formula  space group  system  method  remark  result
amorphous silicon oxycarbide with 9% C and no H (modelled as Si42C10O64)  -  reaction Si-C + HBr → Si-Br + H-C of one molecule with one Si-C bond, mean over 2 typical bonds  r2SCAN+rVV10  barely checked against measurements; the glass is a bond-switching model; probably about 0.2 eV too low, to judge by coupled cluster on molecules; the molecule may have easier ways to react; the search may have missed a lower form; at some sites a higher saddle may lie on the way  barrier height ΔE‡ relative to the infinitely separated molecule and glass 2.74 eV; activation energy E_a from the lowest-energy pre-reaction state at the bond 3.17 eV
reaction CH₃C(O)OOH + SiF(OH)₂(GeH₃) → CH₃COOH + SiF(OH)₂(OGeH₃) in aqueous solution  -  undissociated molecules at 1 mol/L in pure water, no explicit solvent  ωB97M-V/C-PCM//B3LYP-D4  checked against only a few measurements  ΔG at 25 °C -470.9 kJ/mol
RuTi  Pm-3m, #221  vacancy-assisted Si migration, on Ti's site, paired with a vacancy of Ti  RPBE on r2SCAN geometries  not checked against measurements  vacancy–solute binding energy, positive for attraction -0.02 eV
Si  -  pair made of Te on a lattice site and Te on a lattice site, charge +1, spin 1/2, about C3v symmetry, nucleus: Si with 4 Si at 2.36 Å, 4.48 Å from the atom with the most spin, mean of 3 alike  PBEsol on HSE06 geometries  probably depends on the cell's size; the isotropic part lacks core polarization  A_iso(²⁹Si) -21.1 MHz; axial component b of the ²⁹Si hyperfine tensor (A∥ = a + 2b) 0.08 MHz
a single Bi adatom at a B step (with a triangular microfacet) of Pt(111)  -  -  transition-state theory on RPBE with PBEsol's prefactor  the same calculation in r2SCAN+rVV10 missed its lab check on barriers; the program warned about an electronic state  jump rate per path parallel to the step at its foot, 25 °C 5000 s⁻¹; jump rate per path parallel to the step at its foot, 100 °C 240000 s⁻¹; jump rate per path parallel to the step at its foot, 250 °C 1.9e+07 s⁻¹; jump rate per path parallel to the step at its foot, 400 °C 2.2e+08 s⁻¹
amorphous In-Zn oxide (In:Zn = 2:1)  -  O atom (bonded to 3 In and 1 Zn; 3.28 Å from the defect) at an O vacancy holding one H (charge +1; as H on metal; the missing O was bonded to 3 In and 1 Zn; nearest metals Zn at 2.0 Å, In at 2.1 Å, In at 2.2 Å, In at 2.8 Å and In at 3.5 Å)  LAK on r2SCAN geometries  such values missed their lab check; a learned potential made the glass  C_Q (e²qQ/h) of ¹⁷O 1.63 MHz
process e⁻ + Co(CO)₂(NO)(PH₃) → Co(CO)(NO)(PH₃)⁻ + CO (DEA, gas phase)  -  -  CCSD(T)//ωB97X-D3(BJ)  not checked against measurements; some of this molecule's thresholds have a large triples correction  reaction threshold energy from thermochemistry at 0 K 0.54 eV
antiparallel bilayer of ZnBr₂ with the CdI₂ structure on top of GaSe, stacking sequence AbbA BaC  -  sites lettered from the bottom, anions in capitals, strained to a common lattice  rev-vdW-DF2  not checked against measurements  absolute VBM position (referenced to the vacuum above) -5.915 eV; CB edge position vs. top vacuum level -4.096 eV
SiH3SiHSiH3 adsorbed on Si-terminated TaSi2(10-12) precovered with 7.9 CH3 per nm²  -  1.53 nm² cell  RPBE//rev-vdW-DF2  the same calculation in rev-vdW-DF2 missed its lab check on clean surfaces; the surface itself rearranges; the layer rearranges into a higher form than its reference, and a lower one may exist; an adsorbed state may be short-lived; the layer has a lower arrangement that the search missed  E_f (vs. SiH₄(g), H₂(g)) 1.85 eV
gallium zinc oxide (amorphous, 5 Ga per 1 Zn)  -  H atom (of a hydroxyl; nearest O at 0.967 and 2.25 Å; its O has Ga at 1.89 Å (which has 4 O), Ga at 2.10 Å (6 O)) at interstitial H (charge -1; as a hydroxyl; nearest metals Ga at 2.4 Å, Ga at 2.5 Å, Ga at 2.8 Å, Ga at 3.0 Å and Ga at 3.2 Å)  HSE06 on r2SCAN geometries  such values missed their lab check, which had only other elements; a learned potential made the glass; metals trap two of the electrons; includes a lasting rearrangement of the glass  ²H quadrupolar coupling constant (C_Q) 0.296 MHz; electric-field-gradient (EFG) asymmetry η 0.08
adsorbate-free Ru (0001) facet  -  C atom (bonded to 3 H and N) of intact adsorbed HNEtMe, coverage 0.99 per nm²  r2SCAN on r2SCAN+rVV10 geometries  -  Bader atomic charge q(C) in the electronic ground state 0.28 e; final-state partial charge on C from Bader analysis, including the charge of the core hole -0.81 e; Bader electrons gained by the adsorbate upon core-hole creation (overestimates the charge transfer) 0.41
Si₀.₅Ge₀.₅(100)(2×1) with one Cl per dimer atom  -  etch step (*GeCl)(*Si)2SiCl + H(g) → (*Si)2SiHCl + *GeCl• (H• breaking the Si-Ge dimer bond, from the Si side), at a site where one Si atom starts bonded to Cl at 2.05, Si at 2.35, Si at 2.36, Ge at 2.47 Å, 1.22 nm² cell  r2SCAN+rVV10  one random arrangement of the alloy  ZPE correction to the reaction energy (separated reactants → product) 0.21 eV